compound & space group & case & method & result \\
\hline
Sr$_5$Bi$_2$OTe & #123 & at 1.5 gigapascals & HSE & calculated lowest direct band-gap energy E$_{dir}$ 1.347 eV \\
Rh3NiGa2 & P-3m1 & -3% uniaxial strain along [1-100], other dimensions held & r²SCAN & average nearest-neighbor distance 2.492 Å; shortest Rh–neighbor distance in the first coordination shell 2.475 Å; longest Rh–neighbour distance in the first coordination sphere 2.999 Å \\
HfNb3O6 & R-3 & - & GGA-PBEsol & ΔH$_f$ -2.76 eV per atom \\
ordered RhAl$_{0.625}$Ga$_{0.375}$ & #1 & P1 site ordering, fraction of unlike pairs = 50% & GGA-PBEsol & relative energy vs. the P1 ordering with 58% heteroatomic pairs -0.396 meV atom⁻¹ \\